Formula	Space group	Functional	Number of electrons in occupied 5s states per Sn atom	Centroid of the occupied Sn 5s PDOS (E_F = 0) [eV]	Number of electrons in occupied 5p states per Sn atom	Centroid of the occupied Sn 5p PDOS (E_F = 0) [eV]
LaPt3Sn	P4mm, no. 99	r2SCAN meta-GGA	1.4	-8.22	2.7	-3.66